orthorhombic Mo2AsP (010) (Pmc2_1), slab thickness = 12.8 Å by PET-OMat-S (machine-learned potential) -> E_surf 2.1 J/m²
TiS (P-6m2), (11-20) surface, 6.4 Å film by DFT (PBE) (remark: doubtful: it includes the strain energy of another functional's geometry) -> E_surf 1.7 J/m²
zinc-blende indium antimonide (110) (F-43m), slab thickness = 4.6 Å by DFT (PBE) (remark: doubtful: it includes the strain energy of another functional's geometry) -> E_surf 0.3 J/m²
orthorhombic TaMo (010) (Cmmm), slab thickness = 7.0 Å by DFT-LDA (remark: doubtful: it includes the strain energy of another functional's geometry) -> E_surf 3.1 J/m²
beta-silicon nitride (0001) (P6_3/m), slab thickness = 7.3 Å by DFT (PBE) (remark: doubtful: it includes the strain energy of another functional's geometry) -> E_surf 2.7 J/m² [observed: Si3N4 (phase not stated): mean surface energy 1.8 J/m² (powder, clean, not oxidised)]
monoclinic Al2GeSiO7 (010) (Cm), slab thickness = 3.9 Å by WC (remark: doubtful: it includes the strain energy of another functional's geometry) -> E_surf 2.2 J/m²
rhombohedral B2NP (11-20) (R3m), slab thickness = 7.2 Å by vdW-DF (remark: doubtful: it includes the strain energy of another functional's geometry) -> E_surf 0.5 J/m²
rock-salt aluminum nitride (001), slab thickness = 12.2 Å by DFT (PBE) -> E_surf 1.3 J/m²
NaAlSi (P4/nmm), (100) surface, 6.1 Å film by RPBE+D3 (remark: doubtful: it includes the strain energy of another functional's geometry) -> E_surf 0.8 J/m²
fcc copper (110), slab thickness = 7.5 Å by EAM (force field) -> E_surf 1.4 J/m² [observed: Cu (Fm-3m): mean surface energy 1.73 J/m² (at high temperature, zero creep)]
cubic VPtSi (110) (F-43m), slab thickness = 10.2 Å by DFT (PBEsol) (remark: doubtful) -> E_surf 1.9 J/m²
hcp hafnium (11-20), slab thickness = 8.0 Å by DFT (PBE) -> E_surf 1.9 J/m²
zinc-blende cadmium telluride (110) (F-43m), slab thickness = 13.9 Å by revPBE (remark: doubtful: it includes the strain energy of another functional's geometry) -> E_surf 0.1 J/m²
Rb2Se3 (Cmc21), (110) surface, 18.7 Å film by PBE+D3 (remark: doubtful: it includes the strain energy of another functional's geometry) -> E_surf 0.4 J/m²
Mo3Sn (P63/mmc), (0001) surface, 9.3 Å film by DFT (PBEsol) -> E_surf 1.6 J/m²
monoclinic AgCuO2 (010) (C2/m), slab thickness = 4.2 Å by DFT-LDA (remark: doubtful: it includes the strain energy of another functional's geometry) -> E_surf 1.8 J/m²